MoVS3Se (P3m1) was studied in DFT (r2SCAN), where its total magnetic moment per atom equals 0.15 μB per atom. GePb4 (R-3m) was studied in DFT (PBEsol), where its theoretical band gap equals 0.00 eV. SrTi3O6 (R32) was studied in DFT (PBE) (remark: doubtful: it includes the strain energy of another functional's geometry), where its E_f equals -2.80 eV atom⁻¹. SrPbTi2S6 (P4/mmm) (at 3 GPa) was studied in DFT (PBEsol), where its unit-cell parameter a equals 4.656 Å, its lattice parameter c equals 9.326 Å, its density equals 4.787 g/cc, its average nearest-neighbor distance equals 2.521 Å, its smallest first-neighbour distance of lead equals 3.282 Å and its longest Pb bond length in the first coordination shell equals 3.292 Å. Within MACE-MPA-0+D3(BJ) (machine-learned potential), SnSSe (P2/m) (+2% uniaxial strain along [001]) is found to have a lowest q = 0 optical phonon frequency ν_opt (minus sign if imaginary) of 63.62 cm⁻¹. TaNb2N3 (Immm) (at 6 GPa) was studied in DFT (PBEsol), where its DOS within ~0.2 eV of E_F equals 0.448 states/eV per atom. CoPtAl2 (Fm-3m) was studied in optB88-vdW, where its DOS within ~0.2 eV of E_F equals 0.368 states/eV per atom, its average electron speed at the Fermi level equals 5.564 10⁵ m/s, its degree of spin polarisation around E_F equals -5.84 %, its Hill-averaged shear modulus G_H equals 70.34 GPa, its VRH-averaged elastic modulus E equals 186.2 GPa and its elastic constant C11 equals 234.1 GPa. Cu6SnSb (Pmm2) was studied in PET-OMAD-S (machine-learned potential), where its E_f equals 0.02 eV atom⁻¹.